First-principles data

| crystal | space group | method | result |
|---|---|---|---|
| GaAg₃Sr | I4mm, no. 107 | r2SCAN | resistivity times mean free path, ρλ (along c) 25.99 10⁻¹⁶ Ω m² |
| MoSnTe₄ | P-6m2, no. 187 | r2SCAN+rVV10 | density of states within about 0.2 eV of the Fermi level 0.302 states/eV per atom |